MoNi₃ (P6₃/mmc) by r²SCAN → mass density 9.750 g/cc, average nearest-neighbor distance ⟨dNN⟩ 2.512 Å, lattice parameter a 5.028 Å, cell length c 4.232 Å, shortest interatomic distance involving Mo 2.514 Å
In₂BiSe (R3̄m) by GGA-PBEsol → mass density 7.933 g/cc, average nearest-neighbor distance ⟨dNN⟩ 2.970 Å
ScInO3 (Pmn21) by HSE → mass density 6.235 g/cc, average nearest-neighbor distance ⟨dNN⟩ 2.142 Å, lattice parameter a 3.062 Å, unit-cell edge length b 6.106 Å, cell length c 11.84 Å, mean distance between the In site and its first-shell neighbors 2.303 Å
Ir₂TeSeF₂ (P3m1), P3m1-type order, 25% pairs of dissimilar atoms by r²SCAN+rVV10 → mass density 9.934 g/cc, average nearest-neighbor distance ⟨dNN⟩ 2.360 Å
TiV₃Mn₄ (Fmmm) by GGA-PBEsol → mass density 7.456 g/cc, average nearest-neighbor distance ⟨dNN⟩ 2.467 Å, lattice parameter a 5.721 Å, unit-cell edge length b 8.109 Å, cell length c 16.15 Å
Zr2Ti2Fe2As3 (P1) by r²SCAN → mass density 7.381 g/cc, average nearest-neighbor distance ⟨dNN⟩ 2.526 Å, lattice parameter a 6.794 Å, unit-cell edge length b 7.189 Å, cell length c 7.490 Å
Cs₂YScTe₄ (P3̄m1) by HSE → mass density 5.006 g/cc, average nearest-neighbor distance ⟨dNN⟩ 3.226 Å, lattice parameter a 4.442 Å, cell length c 17.66 Å, average nearest-neighbor distance at the 3-coordinate Te site 3.043 Å
Ag2HgSnS2Te2 (Aem2) by r²SCAN → mass density 6.091 g/cc, average nearest-neighbor distance ⟨dNN⟩ 2.585 Å, lattice parameter a 8.706 Å, unit-cell edge length b 8.899 Å, cell length c 12.03 Å, average nearest-neighbor distance at the 4-coordinate Sn site 2.610 Å